First-principles data

HfO2 (polar orthorhombic, Pca2_1) co-doped with La on 6.25% and Sc on 6.25% of cation sites, with charge-compensating vacancies on 3.12% of the O sublattice, stress-free, one quasi-random Hf28La2Sc2O62 cell by r²SCAN+rVV10 => density 9.800 g/cm³, effective polar phonon frequency 296 cm-1
the Σ53 (6-41)[11-2] symmetric tilt grain boundary in CsCl-type IrAl by PBEsol (remark: not checked against measurements) => work of separation 3.23 J/m²